Calculated properties

formula; space group; case; functional; remark; result
H segregant at the O-terminated Mo(110)/SiO2(0001) coincidence interface (SiO2 as α-quartz); -; 1 solute per 1.19 nm², 17:6 surface unit cell match, twist angle 4.7°, SiO2 strain -0.9% and -4.3%; r2SCAN; "this method missed its lab check; an idealized interface, with no sites tried inside the SiO2; the partner has distorted; the conductor would break within itself first; the fracture surfaces are metastable; the bare oxygen-rich face may have a lower form"; "ΔW_sep per solute atom (Rice-Wang), solute on the Mo fracture surface, negative for embrittlement -0.45 eV; ΔW_sep per unit area, solute staying with the Mo slab on separation -0.06 J/m^2"
monoclinic HfO2; P2_1/c, No. 14; Ag_Hf, spin magnetic moments of 1 and 0 μB in charge states -2 and -3, respectively; DD-r²SCAN; "the host also self-traps holes; such barriers missed their lab check, and real ones can be far lower"; hole capture barrier from Marcus theory (initial charge state -3) 0.98 eV
SiO2(101) (α-cristobalite, single SiOH: 4.9 nm⁻²); -; "O atom (in C10H11HfO; bonded to H and Hf; accepting an H bond from O, donating an H bond to O) of the adsorbed product of the step O-Hf(C5H5)2Cl* + H2O → O-Hf(C5H5)2(OH)* + HCl (earlier: HfCp2Cl2 binds at O-H and loses Cl as HCl), coverage 0.61 × 10¹⁴ cm⁻²"; r²SCAN+rVV10; the product may have lower forms; "oxygen–hydrogen bond length 0.97 Å; oxygen–hafnium bond length 2.00 Å; H-bond distance as acceptor, measured to the H on the donor O 1.74 Å; r(H···O) as hydrogen-bond donor 2.17 Å; vertical position with respect to the top non-H surface atom prior to adsorption 1.5 Å"
non-crystalline Si3N4 with 4.3 surface NH2 and 4.3 surface NH per square nanometer; -; "reaction N-[C2H6ClSi]* + HfCl4 → N-HfCl3* + [C2H6ClSi]Cl at a full inhibitor layer of dichlorodimethylsilane (bound by SiMe2Cl2 + H* → SiC2H6Cl* + HCl; 2.6 per nm²), less one molecule per cell,, 1.16 nm² periodic slab model"; HSE06-D3(BJ)//r²SCAN+rVV10; "not checked against measurements; an unconfirmed saddle; its edge-sharing tetrahedra may be unusually reactive; one patch of a glass that a learned potential made; the slab has a lower form"; "ETS relative to the separated reactants 1.57 eV; activation barrier from the adsorbed state 3.50 eV"
HfCl4 adsorbed on amorphous Al2O3 with 7.2 F per nm²; -; coverage 0.90 per nm², reacted: split into HfCl3 (on F and O) and Cl (on Al), 1 Hf-Cl bond opened; r²SCAN+rVV10; "not checked against measurements; one small patch, and a learned potential made the glass; the surface is metastable, as it has a lower form; other products may be lower"; reaction energy for chemisorption from the gas, with reaction at the surface (negative = exothermic) -1.91 eV
the gas-phase dissociative electron attachment e⁻ + NClBr → NBr + Cl⁻; -; -; CCSD(T)//ωB97X-D3(BJ); not checked against measurements; Eth (thermochemical, 0 K) -1.52 eV
the reaction Mo(OH)* → MoO* + H* on Mo(110); -; -; harmonic transition-state theory on optB88-vdW//rev-vdW-DF2; the same calculation in rev-vdW-DF2 missed its lab check on barriers; "decadic logarithm of the forward rate coefficient in s⁻¹ at 200 °C 6.9; decadic logarithm of the forward rate coefficient in s⁻¹ at 300 °C 7.9; decadic logarithm of the forward rate coefficient in s⁻¹ at 400 °C 8.7; log₁₀(k_−1/s⁻¹), reverse step, per site with θ = 1 for each reacting adsorbate, T = 300 °C -1.5"
isolated system of one neutral zinc atom and one neutral gold atom; -; b = 0 trajectory on the lowest electronic state found, as a function of relative translational energy; scalar-relativistic r²SCAN; not checked against measurements; "closest-approach distance at 1 eV 1.894 Å; closest-approach distance at 3 eV 1.793 Å; closest-approach distance at 10 eV 1.610 Å; closest-approach distance at 30 eV 1.396 Å; closest-approach distance at 100 eV 1.137 Å; closest-approach distance at 300 eV 0.898 Å"
(010) 180° DW in polar Pca21-phase Hf0.5Zr0.5O2; -; with the tetragonal pattern reversed and the polar layers shifted by half a cell, cations ordered in planes that alternate along c, at -3% biaxial strain across the polar axis; r²SCAN+rVV10; -; "mean Hf bond length inside a domain 2.118 Å; mean Zr bond length inside a domain 2.134 Å; mean bond length of Hf at the wall 2.118 Å; mean bond length of Zr at the wall 2.134 Å; mean bond length of Hf at the moving wall's transition state 2.136 Å; mean bond length of Zr at the moving wall's transition state 2.156 Å"
Ta(CH3)3Cl2 adsorbed on Al-terminated Al3Ta(110); -; -; detailed balance with unit sticking on rev-vdW-DF2; "this method missed its lab check on binding energies; an adsorbed state has a lower form, perhaps behind a barrier"; "log10 k_des (s⁻¹) at 200 °C 11.2; log10 k_des (s⁻¹) at 300 °C 12.1; log10 k_des (s⁻¹) at 400 °C 12.7"
gas-phase dissociative electron attachment e⁻ + NbMe5 → NbMe4⁻ + CH3; -; -; B2GP-PLYP-D3(BJ)//ωB97X-D3(BJ); not checked against measurements; Eth (thermochemical, 0 K) 1.29 eV
clean cobalt (0001) surface; -; "reaction Ru(EtCp)2 → C14H17Ru* + H* (by C-H scission; Ru(EtCp)2 = bis(ethylcyclopentadienyl)ruthenium) at a full inhibitor layer of ethanol (bound by EtOH → C2H5O* + ½ H2; 5.4 per nm²), 10 Pa gas pressure, 1.47 nm² cell"; transition-state theory on rev-vdW-DF2//r²SCAN+rVV10; "not checked against measurements; an unconfirmed saddle; the inhibitors move aside, over an unknown barrier; with estimated vibrations"; "activation energy of the reaction from the adsorbed state, from the local Arrhenius slope at 250 °C 2.63 eV; decadic logarithm of the rate coefficient in s⁻¹ for reaction out of the adsorbed state at 250 °C -12.2; log10 of the reactive uptake coefficient at 250 °C -26.2"